First-principles data

HSE06 predicts that orthorhombic NbAu3 (space group Pmmn, No. 59) has a volume of 17.2 Å³ per atom.
PBEsol gives cubic AgTi7 (space group Fm-3m, No. 225) (remark: doubtful: the average over energy may be far from the value at the Fermi level itself, and can even change the other way) a density of states within about 0.2 eV of the Fermi level of 1.857 states/eV per atom.